PBE0-D3(BJ) gives gaseous Ni(OAc)2 (remark: a ground state's spin is unsure) a magnitude of the dipole moment of 0.03 D, a highest occupied molecular orbital (HOMO) energy of -7.87 eV, a computed energy difference between the LUMO and the HOMO of 5.52 eV, a ZPE correction to the electronic energy of 270.4 kJ/mol, a S⦵(298 K) of 440 J/(mol K) and a harmonic wavenumber of the strongest infrared band of 1527 cm⁻¹. ωB97M-V without VV10//ωB97X-D3(BJ) predicts that gaseous Fe(C2Me2)(CO)3 (name: (2-butyne)tricarbonyliron) has a net dipole moment of 2.47 D. rev-vdW-DF2 gives gaseous Sn(S2CNEt2)2(Me)2 (from the crystal with space group C2/c, 6 formula units per primitive cell) a permanent electric dipole moment (μ) of 2.63 D, a lowest ω_harm of 16 cm⁻¹, a mean Sn-S bond length of 2.568 angstrom and a mean Sn-C bond length of 2.152 angstrom. PBE0-D3(BJ) gives gaseous AgCp a magnitude of the dipole moment of 3.79 D, a highest occupied molecular orbital (HOMO) energy of -5.67 eV, a computed energy difference between the LUMO and the HOMO of 3.11 eV, a ZPE correction to the electronic energy of 215.2 kJ/mol, a S⦵(298 K) of 333 J/(mol K) and a harmonic wavenumber of the strongest infrared band of 747 cm⁻¹. ωB97X-D3(BJ) predicts that gaseous IrH(SiH3)(hfac)(CO) (hfac: hexafluoroacetylacetonate) has a net dipole moment of 0.36 D. scalar-relativistic r2SCAN gives a two-atom system of uncharged S and La in free space (lowest electronic state found, positive if the La end is positive) a dipole moment at R = 1.2 Å of 1.94 D, a dipole moment at R = 1.3 Å of 2.36 D, a dipole moment at R = 1.4 Å of 0.92 D, a dipole moment at R = 1.5 Å of -1.52 D, a dipole moment at R = 1.6 Å of -0.97 D and a dipole moment at R = 1.8 Å of 1.05 D. PBE0-D3(BJ) gives gaseous Ti(tBu)(OMe)3 a magnitude of the dipole moment of 1.60 D, a highest occupied molecular orbital (HOMO) energy of -6.17 eV, a computed energy difference between the LUMO and the HOMO of 5.74 eV, a ZPE correction to the electronic energy of 642.6 kJ/mol, a S⦵(298 K) of 572 J/(mol K) and a harmonic wavenumber of the strongest infrared band of 1204 cm⁻¹. PBE0-D3(BJ) gives gaseous F2 a molecular dipole of 0.00 D, a highest occupied molecular orbital energy of -11.63 eV, a computed ε_LUMO − ε_HOMO of 8.30 eV, a zero-point correction of 6.6 kJ/mol and a standard absolute entropy, 298 K of 202 J/(mol K).